Y₄ScAu₅(110) (space group P4/mmm, #123) (7.4 Å slab) was studied in HSE06 hybrid DFT, where its work function equals 3.34 eV.